{"compound": "Ag4Au2InSn", "space_group": "P3m1, trigonal", "system": "1 + 1 superlattice", "method": "DFT (LDA)", "calculated bandgap [eV]": 0.00}
{"compound": "FeGeMn2", "space_group": "F-43m, cubic", "method": "optB86b-vdW", "remark": "doubtful: it includes the strain energy of another functional's geometry", "enthalpy of formation [eV per atom]": -0.15}
{"compound": "Ir4CoPtNi2", "space_group": "P-4m2", "system": "1 + 1 superlattice", "method": "DFT-PBEsol", "K_0 [GPa]": 326}
{"compound": "damiaoite (In2Pt)", "method": "DFT (r2SCAN)", "unit-cell parameter a [Å]": 6.406, "D_calc [g/cm^3]": 10.73, "mean distance to the closest neighbouring atom [Å]": 2.774, "mean interatomic distance between indium and its 4 nearest neighbouring atoms [Å]": 2.774, "expt.": "a = 6.366 Å (cubic), density = 10.94 g/cm³ (damiaoite)"}
{"compound": "Fe2Ni2TaZn", "space_group": "P-4m2, tetragonal", "system": "2 + 2 superlattice", "method": "DFT (r2SCAN)", "remark": "doubtful", "enthalpy of formation [eV per atom]": -0.07}
{"compound": "D023 titanium trialuminide", "space_group": "I4/mmm, tetragonal", "method": "DFT-PBEsol", "volume [Å³ per atom]": 15.5}
{"compound": "Al2SnBi2", "space_group": "I4/mmm", "method": "vdW-DF-cx", "enthalpy of formation [eV per atom]": 0.17}
{"compound": "GeS2Sc2Te2", "space_group": "Imm2, orthorhombic", "method": "DFT-PBEsol", "enthalpy of formation [eV per atom]": -1.04}